monoclinic Ce2PuN2Te2 (C2/m) by DFT-r2SCAN => atomic volume 24.2 A^3/atom